Simulation summary

According to SevenNet-l3i5 (machine-learned potential), Bi2Sr2O2Se3 (space group C2/m, #12) has an energy of formation of -1.51 eV/atom.
At the PET-OMAD-S (machine-learned potential) level, Ga2InAg3O6 (space group C2/m, #12) shows a bulk modulus of 137 GPa.
According to PET-MAD-S 1.6 (machine-learned potential), TaRb2FrO4 (space group I-42m, #121) (in the unit cell of FrK2TaO4) (remark: without LO-TO splitting) has a top optical phonon of 856 cm-1.
According to SevenNet-l3i5 (machine-learned potential), In2Hf2O7 (space group C2/m) has a volume of 15.6 Å³/atom.